Calculated properties

neutral Rb atom interacting with a neutral Ba atom in vacuum, lowest electronic state found, spin-unrestricted
functional: scalar-relativistic PBE0
remark: unlike r2SCAN's
net number of unpaired electrons at 0.6 Å: 3

gas-phase dissociation c-Si6H12⁺ → H11Si6⁺ (SMILES [SiH]1[SiH2][SiH2][SiH2][SiH2][SiH2]1) + H, parent molecule: cyclohexasilane
functional: ωB97M-V//ωB97X-D3(BJ)
remark: not checked against measurements
fragmentation energy at 0 K: 1.30 eV

P42/nmc-phase Hf₀.₅Zr₀.₅O₂ whose cation sites are 3.12% Ca and whose O sites are 1.56% vacant, the vacancies compensating the dopant, clamped to the polar phase's (111) plane at +1% biaxial strain, in its own lowest orientation, one quasi-random Zr16Hf15CaO63 cell
functional: DFT-PBEsol
remark: the same calculation in r2SCAN+rVV10 missed its lab check
relative energy with respect to the ferroelectric Pca2_1 film: 28.7 meV per formula unit

electron-capture-induced dissociation of vapor-phase Mo(CO) into CO and Mo⁻
functional: CCSD(T)//ωB97X-D3(BJ)
remark: not checked against measurements
E_th (thermochemical, 0 K): -0.40 eV

amorphous indium gallium zinc oxide with an atomic ratio of In:Ga:Zn = 3:1:1, O atom (bonded to 3 In and 1 Ga; 2.49 Å from the defect) at an O vacancy (charge +2; the missing O was bonded to 3 In; nearest metals In at 2.2 Å, In at 2.2 Å, In at 2.7 Å, In at 3.4 Å and In at 3.6 Å)
functional: HSE06 on r²SCAN geometries
remark: such values missed their lab check; a learned potential made the glass; includes a lasting rearrangement of the glass
¹⁷O C_Q: -1.73 MHz

amorphous In-Ga-Zn oxide (In:Ga:Zn = 5:1:6), In atom (bonded to 4 O; to 5 O without the defect; 2.72 Å from the defect) at an O vacancy holding one H (charge -1; as H on metal; the missing O was bonded to 1 In, 1 Ga and 1 Zn; nearest metals Ga at 1.8 Å, Zn at 2.1 Å, In at 2.7 Å, In at 3.0 Å and Zn at 3.0 Å)
functional: DFT-r2SCAN
remark: such values missed their lab check, which had only other elements; a learned potential made the glass; it may ionize in a larger cell; metals trap two of the electrons, and in HSE06 such forms are almost never as stable as charge +1; includes a lasting rearrangement of the glass
quadrupole coupling constant C_Q of ¹¹⁵In: -268 MHz
quadrupole asymmetry parameter η: 0.84

the gas-phase reaction Ag(allyl) → Ag + allyl
functional: r²SCAN-D4//PBE0-D3(BJ)
remark: not checked against measurements
reaction enthalpy for bond cleavage at 298 K: 115.7 kJ mol⁻¹

trigonal LiNbO₃, Ga_{Nb} center
functional: DFT-HSE06
remark: the carriers may be the host's own; a charge may not be stable; the host's gap is unsure
(4+/3+) transition level above the valence band: 0.86 eV
(4+/3+) transition level below the conduction band: 4.37 eV

amorphous indium gallium zinc oxide with an atomic ratio of In:Ga:Zn = 3:1:2, In atom (bonded to 6 O; 3.95 Å from the defect) at interstitial H (charge -1; as a hydroxyl; nearest metals Ga at 2.3 Å, In at 2.7 Å, In at 2.7 Å, Zn at 3.1 Å and In at 3.2 Å)
functional: DFT-r2SCAN
remark: not checked against measurements; a learned potential made the glass; metals trap two of the electrons, and in HSE06 such forms are almost never as stable as charge +1; includes a lasting rearrangement of the glass; without the cell's charged background, about 0.2 eV higher per unit of positive charge; with the core hole its sign may differ
In 1s binding energy shift in the initial-state approximation, relative to the In mean in the pristine film: -0.07 eV
initial-state ΔBE(In 1s) vs. the same atom without the defect: -0.04 eV

gas-phase ion-pair formation e⁻ + B(SMe)3 → B(SMe)2⁺ + SMe⁻ + e⁻
functional: ωB97M-V//ωB97X-D3(BJ)
remark: not checked against measurements
E_th (thermochemical, 0 K): 8.73 eV

reaction Ru(CH3)Cp(CO)2(g) + chd(g) → Ru(s) + C6H6(g) + CpH(g) + 2 CO(g) + CH4(g), chd: 1,3-cyclohexadiene
functional: optB88-vdW//rev-vdW-DF2
remark: this method missed its lab check, putting depositions too far uphill
electronic energy change of the reaction, ΔE: 0.71 eV
reaction free energy ΔG(T = 200 °C, p_i = 1 bar for each gas): -1.46 eV
reaction free energy ΔG(T = 300 °C, p_i = 1 bar for each gas): -1.87 eV
reaction free energy ΔG(T = 400 °C, p_i = 1 bar for each gas): -2.27 eV

a-InZnO (In:Zn = 1:1), In atom (neighbours O at 2.07, 2.12, 2.24, 2.29, 2.29 and 2.42 Å; nearest metal Zn at 3.14 Å; 4.12 Å from the defect) at an O vacancy (charge +1; the missing O was bonded to 1 In and 2 Zn; nearest metals Zn at 1.8 Å, In at 2.0 Å, Zn at 2.3 Å, Zn at 3.4 Å and Zn at 3.5 Å)
functional: HSE06 on r²SCAN geometries
remark: a learned potential made the glass; this form is never the stable one in HSE06
s-orbital spin population in the atom's PAW sphere: 0.001 electrons
p-orbital spin population in the atom's PAW sphere: 0.001 electrons
d spin density integrated over the atom's PAW sphere: 0.001 electrons

a-InGaZnO₄, In atom (bonded to 5 O at 2.05 to 2.24 Å), defect-free, quenched sample 1
functional: HSE06 on r²SCAN geometries
remark: such values missed their lab check, which had only other elements; a learned potential made the glass
quadrupole coupling constant C_Q of ¹¹⁵In: 269 MHz

surface dissociation AlH₂(N(CH₃)₂)* → AlH₂* + N(CH₃)₂* on NiAl(110) with Al/Ni termination
functional: harmonic transition-state theory on optB88-vdW//rev-vdW-DF2
remark: the same calculation in rev-vdW-DF2 missed its lab check on barriers
log10 of the forward rate constant in s⁻¹ at 200 °C: 1.5
log10 of the forward rate constant in s⁻¹ at 300 °C: 3.5
log10 of the forward rate constant in s⁻¹ at 400 °C: 4.8
log10 of the reverse rate constant in s⁻¹ at 300 °C, per site at unit coverages: 10.1
log₁₀ of the surface reaction probability per collision from the gas phase at 300 °C: 0.0

α-Al₂O₃ (0001) (hydroxylated, bridging OH: 15.3 nm⁻²), Zr atom (bonded to 4 Br, and to 3 O of the surface) of intact adsorbed ZrBr4, coverage 0.73 per nm²
functional: HSE06 ΔSCF on r²SCAN+rVV10 geometries
remark: its lab check passed, but had no case like this; its calibration, in a metal, may not carry over; less sure for a transition metal in a compound
Zr 3d5/2 core-level binding energy (CLBE, from the surface's pre-adsorption vacuum level, aligned to one measured peak): 186.34 eV

GaAs(110), with one OH on each top Ga and one H on each top As, etch step *AsH + HF(g) → F (on 1 Ga) + *AsH-H (HF splitting its H-F bond), 1.35 nm² cell
functional: HSE06-D3(BJ)//r²SCAN+rVV10
remark: not checked against measurements; the surface is metastable, as it has a lower form
adsorption energy of the unreacted molecule (negative = exothermic): -0.84 eV
ΔE from the separated reactants to the product: 0.21 eV